At the r2SCAN+rVV10 level, La$_6$Co$_2$Ni in P$\bar{3}$1m shows a bulk modulus of 21 GPa.

According to r²SCAN, Ba$_2$Mg$_3$In$_2$ in C2/m has a magnetisation of 0.019 T and a spin polarisation at Fermi level of 16 %.

According to r²SCAN, Y$_4$RuPt$_3$ in P4/mmm has an electrons per atom (filled shells, Y 4d) of 2.0, a band centre from the Fermi level (filled shells, Y 4d) of -2.79 eV, an electrons per atom (filled shells, Ru 4d) of 7.5, a band centre from the Fermi level (filled shells, Ru 4d) of -1.73 eV, an electrons per atom (filled shells, Pt 5d) of 9.0 and a band centre from the Fermi level (filled shells, Pt 5d) of -3.49 eV.

At the r²SCAN level, Hf$_6$ZrTi$_2$ in P6/mmm shows a unscreened plasma energy of free electrons of 2.83 eV, a least unscreened plasma energy over polarisations of 2.52 eV, a lowest plasmon of 16.84 eV, a sunlight absorbed by an opaque piece of 42 %, a daylight through a 10 nm film of 18 % and a width of hyperbolic range of 0.00 eV.